DFT results

tetragonal WSi2 in I4/mmm, neutral Si-on-W antisite, 27-atom cell, W-rich by GGA-PBE (remark: doubtful: it includes the strain energy of another functional's geometry) -> defect formation energy 5.08 eV
In3Ga2AlP6 in No. 1, indium-site mercury (HgIn) (site 1 of 2), 1 in 9 by r²SCAN+SOC (remark: doubtful: it includes the strain energy of another functional's geometry) -> substitution energy E_sub 1.70 eV
VPtSi in F-43m, neutral V vacancy, 24-atom cell, from the pure elements by r²SCAN+rVV10 (remark: doubtful: it includes the strain energy of another functional's geometry) -> defect formation energy 0.91 eV
potassium metal in No. 229, (110) surface plane, 3.7 Å film by r²SCAN (remark: doubtful: the k-mesh, or the interpolation on it, may be too coarse) -> vacuum work function 2.45 eV; vs measured: work function = 2.39 eV (single crystal, (110) face)
NiPdSi2 in No. 4, (100) surface plane, 13.5 Å film by r²SCAN -> surface energy per unit area 0.81 J m-2
rock-salt yttrium monobismuthide, (001) surface plane, 15.6 Å film by GGA-PBE -> vacuum work function 4.01 eV
LuTe2 in P4/nmm, neutral Te vacancy (5-fold site), 24-atom cell, Te-rich by GGA-PBEsol -> defect formation energy 3.31 eV
Fe2PtPd in Pmmm by GGA-PBE -> lattice parameter a 2.722 angstrom, unit-cell edge length b 3.763 angstrom, unit-cell edge length c 5.447 angstrom, mass density 12.30 g/cm³, average distance from each atom to its closest neighbor 2.689 angstrom, minimum nearest-neighbour distance 2.685 angstrom